DFT results

monolayer WSe2 capped with amorphous HfO2, Se atom (bonded to 3 W at 2.49 to 2.50 Å; 3.5 Å from the defect's centre; 1.4 Å into the monolayer WSe2 from the other interface) at a Se vacancy (charge 0; 1.6 Å into the monolayer WSe2 from the interface) in a stack
functional: HSE06 ΔSCF on HSE06+D3(BJ) geometries
remark: atoms' shifts narrowly missed their lab check; one small model of the interface
Se 3d chemical shift relative to the same atom in the absence of the defect: -0.09 eV